compound; symmetry; system; lab value; functional; remark; result
TiTa2W2Cr; C2/m; -; -; SevenNet-l3i5 (machine-learned potential); -; volume per atom 16.4 Å3/atom
LaAgO3; R-3c; initial symmetry R-3c; -; SevenNet-l3i5 (machine-learned potential); -; ΔEf -1.67 eV per atom
LiZn2O3; C2/c; on the lattice of LiMn2O3; -; DFT (PBEsol); doubtful; D(E) averaged from about 0.4 eV below to about 0.4 eV above EF 0.499 states/eV per atom
SnS; -; sheet, on the lattice of SnSe; -; r2SCAN meta-GGA; doubtful: it relaxed to a cell whose proportions differ from the given one's by over 8%; ionisation energy 5.19 eV
B5AlN6; R3; -; -; r2SCAN meta-GGA; -; volume per atom 6.6 Å3/atom
InGaTe2; I4/mcm; at 4 GPa, started as I4/mcm; -; SevenNet-l3i5 (machine-learned potential); -; ΔH relative to I222 -49.27 meV per atom
CdZn3Te4; P3m1; biaxial ε∥ = +1.2%, (0001) plane; -; DFT (PBEsol); -; "lattice constant a 4.401 Å; unit cell dimension c 14.29 Å; density ρ 5.675 g/cm³; nearest-neighbor distance averaged over all atoms 2.658 Å; minimum distance from Zn to its nearest neighbors 2.631 Å; distance from zinc to the furthest atom in its first coordination sphere 2.673 Å"
YVSe4; P-6m2; -; -; optB88-vdW; -; "spin polarization near the Fermi level 5.29 %; maximum site-projected spin moment 1.174 Bohr magnetons"
InAl5As6; Pmm2; -; -; HSE06@PBE; -; calculated bandgap energy 1.93 eV
LiBiSe3; R-3c; -; -; DFT (PBE); -; volume per atom 25.9 Å3/atom
W2S3Se; P-6m2; -; -; PET-MAD-S 1.6 (machine-learned potential); doubtful: it includes the strain energy of another functional's geometry; ΔE vs. P3m1 order 0.920 meV per atom
macedonite (PbTiO3); -; biaxial ε∥ = +2.4%, (100) plane; unstrained PbTiO3 (tetragonal perovskite, P4mm): static permittivity = 200 (298 K); DFT (PBEsol); -; static dielectric constant κ 86.2
Sc2GaN3; P-3m1; (0001)-plane biaxial strain: +1%, cell clamped out of plane; -; DFT (PBEsol); without LO-TO splitting; top zone-centre optical mode 633 cm^-1
Au2PbSnO4; P-3m1; pressurized to 2.5 GPa; -; DFT (PBE); -; "lattice constant a 3.550 Å; unit cell dimension c 12.55 Å; density ρ 9.507 g/cm³; nearest-neighbor distance averaged over all atoms 2.094 Å; minimum distance from Au to its nearest neighbors 1.992 Å; distance from gold to the furthest atom in its first coordination sphere 2.060 Å"
Ta2W3Ge5Si5; Cm; -; -; DFT (PBEsol); -; D(E) averaged from about 0.4 eV below to about 0.4 eV above EF 0.248 states/eV per atom
KCuH3; I4/mcm; +3% biaxial strain in the (001) plane, other dimensions held; -; DFT (PBE); -; "strain energy 2.652 meV per atom; mean in-plane normal stress in the tension-positive convention 1.323 GPa"